Simulation summary

crystal, space group, case, method, remark, result
NbTiSi₄, C2/m, "biaxial ε_∥ = +0.75%, (001) plane", LDA, -, computed bandgap 0.0 eV
ordered Ge₂.₅Si₀.₅N₄, F-43m, -, GGA-PBE, -, orientationally averaged effective hole mass (harmonic average) 0.704 m_0; Hill-averaged shear modulus G_H 171.9 GPa; E_VRH 412.1 GPa; elastic modulus C11 378.4 GPa; elastic modulus C12 152.8 GPa
Si₂GeN₄, P2₁/m, -, GFN1-xTB (tight binding), -, orientationally averaged effective hole mass (harmonic average) 2.090 m_0
delta′-NbN, P6₃/mmc, -, LDA+SOC, doubtful, average Fermi velocity 4.778 10⁵ m/s